DFT results

SOGGA predicts that HfZr$_4$Zn(101) surface in P4/mmm (12.2 Å film) has an electronic density of states near the Fermi level (within about 0.2 eV) of 1.409 states/eV per atom. GGA-PBEsol gives the (100) surface of MgPt5Ag2 in I4/mmm (3.9 Å film) an electronic density of states near the Fermi level (within about 0.2 eV) of 1.147 states/eV per atom. r²SCAN+rVV10 predicts that BaCoSi$_2$(100) surface in Pmmn (7.7 Å film) has an electronic density of states near the Fermi level (within about 0.2 eV) of 0.821 states/eV per atom. HSE03 predicts that CaAu$_3$Sn$_3$(110) surface in P2$_1$/m (8.0 Å film) has an electronic density of states near the Fermi level (within about 0.2 eV) of 0.310 states/eV per atom. GGA-PBEsol predicts that BaRhPt$_2$Ga$_4$ in R$\bar{3}$m has an electronic density of states near the Fermi level (within about 0.2 eV) of 0.484 states/eV per atom, an arithmetic mean of the Voigt and Reuss shear moduli of 34.96 GPa, a Hill Young's modulus E$_H$ of 92.94 GPa, an elastic stiffness coefficient c$_{11}$ of 182.4 GPa, an elastic stiffness coefficient c$_{12}$ of 88.37 GPa and an elastic stiffness coefficient c$_{13}$ of 51.86 GPa. DFT-LDA predicts that the (11-20) surface of CaPtAl2 in R3m (8.6 Å film) has an electronic density of states near the Fermi level (within about 0.2 eV) of 0.474 states/eV per atom. r²SCAN gives a (001) film of Fe5Ni6Ge (about 10 Å thick (on the ordered crystal's own axes), with Co for the outermost Fe) an electronic density of states near the Fermi level (within about 0.2 eV) of 0.588 states/eV per atom, a DOS spin polarization near E$_F$ of -53.19 % and a maximum spin magnetic moment on a single atom of 3.006 μ_B. DFT-LDA predicts that a (110) film of MoP (molybdenum phosphide) (about 8 Å thick) has an electronic density of states near the Fermi level (within about 0.2 eV) of 0.819 states/eV per atom. r²SCAN gives Ir$_4$CoAl$_5$(101) surface in P4/mmm (11.6 Å film) an electronic density of states near the Fermi level (within about 0.2 eV) of 0.305 states/eV per atom, a DOS spin polarization near E$_F$ of -11.84 % and a maximum spin magnetic moment on a single atom of 0.851 μ_B. r²SCAN gives the (010) facet of RbO$_3$ (rubidium ozonide) in P2$_1$/c (8.5 Å film) an electronic density of states near the Fermi level (within about 0.2 eV) of 0.683 states/eV per atom. GGA-PBEsol predicts that a (110) film of Ti$_2$TaMo$_3$ (about 9 Å thick, with Nb for the outermost Ti) has an electronic density of states near the Fermi level (within about 0.2 eV) of 0.877 states/eV per atom. HSE predicts that Mg$_6$Pt$_2$Ag(10$\bar{1}$0) surface in P$\bar{3}$m1 (8.0 Å film) (remark: doubtful) has an electronic density of states near the Fermi level (within about 0.2 eV) of 0.312 states/eV per atom. GGA-PBEsol predicts that the (110) surface of VCo3Ga2 in P4/mmm (5.7 Å film) has an electronic density of states near the Fermi level (within about 0.2 eV) of 0.851 states/eV per atom, a DOS spin polarization near E$_F$ of -34.61 % and a maximum spin magnetic moment on a single atom of 1.103 μ_B. HISS predicts that CaNi$_2$P$_4$(010) surface in Fddd (9.2 Å film) has an electronic density of states near the Fermi level (within about 0.2 eV) of 0.224 states/eV per atom. DFT-LDA predicts that NbRh$_2$Al(110) surface in P4/mmm (8.1 Å film) has an electronic density of states near the Fermi level (within about 0.2 eV) of 0.833 states/eV per atom. HISS gives Ru$_3$RhAl$_4$(100) surface in I4/mmm (4.2 Å film) an electronic density of states near the Fermi level (within about 0.2 eV) of 0.510 states/eV per atom.